Computed values

- wurtzite AlN, substitutional vanadium on the Al site, charge +1, spin 1/2, about Cs symmetry, nucleus: N with 1 V at 1.87 Å and 3 Al at 1.92 to 1.96 Å, 1.87 Å from the atom with the most spin: DD-PBE0 on HSE06 geometries (remark: sensitive to the k-mesh) isotropic part of the nitrogen-14 hyperfine tensor -4.11 MHz, nitrogen-14 anisotropic hyperfine parameter (A∥ − a)/2 1.12 MHz, C$_{Q}$(¹⁴N) 0.36 MHz, Voronoi atomic spin population ρ -0.010 electrons
- h-BN, defect pair of a B-on-N antisite and a N-on-B antisite, at the measured lattice, charge +1, spin 1/2, about Cs symmetry, nucleus: N with 1 N at 1.34 Å and 2 B at 1.38 to 1.55 Å, part of the defect, 1.34 Å from the atom with the most spin: PBEsol on HSE06 geometries isotropic part of the nitrogen-14 hyperfine tensor 4.20 MHz, nitrogen-14 anisotropic hyperfine parameter (A∥ − a)/2 12.8 MHz, C$_{Q}$(¹⁴N) -3.46 MHz, Voronoi atomic spin population ρ 0.236 electrons
- wurtzite GaN, defect pair of substitutional Al on the Ga site and substitutional Ca on the Ga site, charge +1, spin 1, about C1 symmetry, nucleus: N with 3 Ga at 1.96 to 1.98 Å and 1 Ca at 2.26 Å, 3.84 Å from the atom with the most spin: HSE isotropic part of the nitrogen-14 hyperfine tensor 13.4 MHz, nitrogen-14 anisotropic hyperfine parameter (A∥ − a)/2 17.6 MHz, C$_{Q}$(¹⁴N) 3.97 MHz, η$_{Q}$ 0.02, Voronoi atomic spin population ρ 0.747 electrons, site-projected net spin of s character (PAW sphere) 0.019 electrons